Simulation summary

Formula	Case	Method	Remark	Average cation Bader charge in cation layer 1 [e]	Average cation Bader charge in cation layer 2 [e]	Average cation Bader charge in cation layer 3 [e]	Average cation Bader charge in cation layer 4 [e]	Average cation Bader charge in cation layer 5 [e]	Average cation Bader charge in cation layer 6 [e]
wurtzite AlN(0001) capacitor with short-circuited W(110) electrodes	8 cation planes thick, bcc W strained to fit the film, abrupt single-domain model, polarized from bottom to top, with one N vacancy in the layer of cation plane 5 from the bottom, one per 42 Å², neutral cell, planes counted from the interface that the polarization points away from	r2SCAN+rVV10	not checked against measurements	2.39	2.40	2.40	2.34	2.11	2.39
tetragonal P4mm PbTiO3 (001) grown on a SrO-terminated SrRuO3(001) bottom electrode and capped with a Pd(001) top electrode, in short circuit	17 cation planes thick, ending in TiO2, cubic perovskite SrRuO3 and fcc Pd strained to fit the film, abrupt single-domain model, polarized toward the top interface, planes counted from the interface that the polarization points away from	r2SCAN+rVV10	not checked against measurements	2.31	1.44	2.32	1.44	2.32	1.44
short-circuited Zr(0001)/wurtzite Al0.75Y0.25N(0001)/Zr(0001) capacitor	8 cation planes, zigzag-ordered minority cations, hcp Zr matched to film, monodomain, layers counted from the P-tail interface	r2SCAN+rVV10	not checked against measurements; an interface reacted	1.18	2.27	2.28	2.28	2.28	2.28
MFM capacitor at 0 V (ferroelectric: tetragonal P4mm PbZr0.5Ti0.5O3 (001), both electrodes: Rh (001))	16 cation planes thick, ending in (Zr,Ti)O2 below and PbO above, ordered alloy, fcc Rh strained to fit the film, single domain, polarized away from the top interface, planes counted from the interface that the polarization points away from	r2SCAN+rVV10	not checked against measurements; the electrode is strained by up to 6.0%; an interface reacted	1.28	2.43	1.39	2.46	1.40	2.46